DFT results

- tetragonal TaPd6Pt (I4/mmm, tetragonal): DFT-r2SCAN single-crystal elastic constant C11 288 GPa, single-crystal elastic constant C12 171 GPa, single-crystal elastic constant C13 166 GPa, single-crystal elastic constant C33 273 GPa, single-crystal elastic constant C44 103 GPa, single-crystal elastic constant C66 108 GPa
- tetragonal MnRh5Zn2 (I4/mmm, tetragonal): DFT-r2SCAN ⟨V_Bader⟩(Mn) 9.8 Å³, ⟨V_Bader⟩(Rh) 15.4 Å³, ⟨V_Bader⟩(Zn) 10.8 Å³
- monoclinic Ca2FeMoO6 (C2/m, monoclinic): r2SCAN+U 3d orbital population per Fe atom (occupied states) 6.1, occupied Fe 3d band centre relative to the VBM -3.97 eV, 4d orbital population per Mo atom (occupied states) 3.3, occupied Mo 4d band centre relative to the VBM -6.23 eV, 2p orbital population per O atom (occupied states) 5.1, occupied O 2p band centre relative to the VBM -4.26 eV
- CaV2O6·4H2O (P-1): r2SCAN shifted to the HSE06 gap n∞ 1.81, clamped-ion dielectric permittivity ε(∞) 3.26, index of refraction at 589 nm 1.85, double refraction at long wavelengths 0.133, birefringence value (Δn) at λ = 589 nm 0.141, Abbe number 26; vs experiment: refractive index 1.77 (rossite, at 589 nm, single listed index)
- YBi3Ru4O14 (R-3m): DFT-r2SCAN yttrium 4d density of states at the Fermi energy per eV per yttrium atom 0.024, bismuth 6s density of states at the Fermi energy per eV per bismuth atom 0.029, bismuth 6p density of states at the Fermi energy per eV per bismuth atom 0.062, ruthenium 4d density of states at the Fermi energy per eV per ruthenium atom 0.96, oxygen 2p density of states at the Fermi energy per eV per oxygen atom 0.10
- orthorhombic CrCo2Ir (Ama2, orthorhombic): DFT-r2SCAN Fermi-level DOS including spin-orbit effects 0.62 per eV per atom, E_coh with spin-orbit coupling 4.81 eV atom⁻¹
- monoclinic Zr2In (C2/m, monoclinic): DFT-r2SCAN ⟨V_Bader⟩(Zr) 20.2 Å³, ⟨V_Bader⟩(In) 27.0 Å³
- Sr8Bi5S (I-4): r2SCAN+rVV10 cell volume per atom 35.4 Å³/atom
- tetragonal SrPr2Sc2O7 (I4/mmm, tetragonal): DFT-HSE06 (remark: 4f levels left out) calculated min. direct gap 5.23 eV
- tetragonal Ti4NiAl11 (P4mm, tetragonal): DFT-r2SCAN log-log slope of magnetic moment versus volume 1.19, K 119 GPa
- cubic La12Ni6Zn (Im-3, cubic): DFT-r2SCAN free-carrier plasma energy without interband screening 2.20 eV, lowest plasmon energy ħω_pl 10.76 eV, −ε′/ε″ (633 nm) 0.46, fraction of incident sunlight absorbed by an opaque specimen 36 %, VLT (10 nm film) 27 %, mean imaginary dielectric constant ε₂ due to interband transitions at wavelengths of 800 to 2500 nm 53
- Sr5MnN5 (C2/m): DFT-HSE06 size of the largest magnetic moment inside any manganese atomic sphere 0.95 μ_B